First-principles data

C5H8CuO5 [P21/c]
functional: r2SCAN+rVV10
average QTAIM charge of Cu: 1.27 e
average QTAIM charge of H: 0.19 e
average QTAIM charge of C: 0.68 e
average QTAIM charge of O: -1.23 e

MgZrAg₂ [No. 225]
functional: r2SCAN
unscreened free-carrier plasma energy ħω_p: 4.18 eV
lowest plasmon energy ħω_pl: 11.98 eV
plasmonic FOM (−Re ε/Im ε) at 633 nm: 0.13
solar absorptance αs (opaque): 44 %
luminous transmittance of a 10 nm thick film: 35 %
average imaginary part of the interband relative permittivity (800–2500 nm): 32

NiRh₂ [No. 71]
functional: r2SCAN
spectral width of the hyperbolic regime: 0.00 eV
average imaginary part of the interband relative permittivity (800–2500 nm): 90

CaNiGa₃ [No. 63]
functional: r2SCAN
mean Bader atomic volume of calcium: 13.7 Å^3
mean Bader atomic volume of nickel: 17.0 Å^3
mean Bader atomic volume of gallium: 19.2 Å^3

K₂Li₄SbP [No. 25]
functional: r2SCAN
cell volume per atom: 24.6 Å³/atom

Ba₆Sr₃Zn [No. 11]
functional: r2SCAN
cell volume per atom: 57.3 Å³/atom

C₁₄H₃₂Gd₂O₂₈ [No. 2]
functional: r2SCAN+rVV10
elastic modulus c45: 0.1 GPa
elastic modulus c46: 1.5 GPa
elastic modulus c56: -0.1 GPa

CsRbPdBr₄ [No. 47]
functional: r2SCAN+rVV10 shifted to the HSE06 gap
theoretical absorption threshold measured from the band-gap energy: 0.84 eV
direct absorption onset at α = 10 μm⁻¹: 3.85 eV
direct absorption coefficient at 589 nm: 0.00 per μm
maximum theoretical PV efficiency for a 0.5-micrometer-thick absorber (direct absorption only): 1.3 %

C₁₅H₁₄N₂ [No. 43]
functional: r2SCAN+rVV10
cell volume per atom: 8.8 Å³/atom

W2Ni5Pt5 [C2/m]
functional: r2SCAN
tungsten 5d occupation number per atom: 4.9
centre of gravity of the occupied W 5d states with respect to the Fermi energy: -3.95 eV
nickel 3d occupation number per atom: 8.8
centre of gravity of the occupied Ni 3d states with respect to the Fermi energy: -1.83 eV
platinum 5d occupation number per atom: 8.9
centre of gravity of the occupied Pt 5d states with respect to the Fermi energy: -4.34 eV

cobaltite (CoAsS)
functional: r2SCAN
bulk/shear modulus ratio: 1.19
longitudinal wave velocity: 6.88 km s⁻¹
shear-wave speed cs: 4.33 km s⁻¹
average sound velocity: 4.77 km s⁻¹
Debye temperature (ΘD): 584 K
κL,min: 1.5 W/mK

Y2PdAu8 [Immm]
functional: r2SCAN
cell volume per atom: 19.6 Å³/atom